amorphous Si₂₈B₆P₄O₇₅ (BPSG, 3 B : 2 P : 14 Si), reaction B-O + HCl → B-Cl + H-O of one molecule with one B-O bond, in the reaction product of one representative 1.36 Å bond between the attacked B, bound to 3 O, and the leaving O, bridging 1 B and 1 Si at 137° | r2SCAN+rVV10 (remark: the glass is a bond-switching model; the attacked bond doesn't fully break) | atoms-in-molecules (AIM) charge on the B undergoing attack: 2.36 e | Bader charge on the leaving O atom: -1.53 e | Bader charge of the molecule-derived Cl: -0.74 e | Bader charge q(H) of the transferred atom: 0.68 e
a-SiBCN containing 8 at.% H (Si₂₈B₂₄N₅₄C₈H₁₀ cell), reaction B-C + H2O → B-OH + H-C of one molecule with one B-C bond, at one 1.59 Å bond picked for a low transition state, with the attacked B bonded to 2 N and 1 C, and the leaving C to 3 B and 1 Si at angles of 99°, 116° and 126° to the bond, at the transition state | r2SCAN+rVV10 (remark: the glass is a bond-switching model) | atoms-in-molecules (AIM) charge on the B undergoing attack: 2.20 e | Bader charge on the leaving C atom: -2.46 e | Bader charge of the molecule-derived O: -1.38 e | Bader charge q(H) of the transferred atom: 0.52 e
borosilicate glass with a 4:15 molar ratio of boron to silicon (model composition Si₃₀B₈O₇₂), reaction B-O + NH3 → B-NH2 + H-O of one molecule with one B-O bond, at one 1.37 Å bond picked for a low transition state, with the attacked B bonded to 3 O, and the leaving O to 1 B and 1 Si at an angle of 124° to the bond, before the molecule comes | r2SCAN+rVV10 (remark: the glass is a bond-switching model) | atoms-in-molecules (AIM) charge on the B undergoing attack: 2.43 e | Bader charge on the leaving O atom: -1.62 e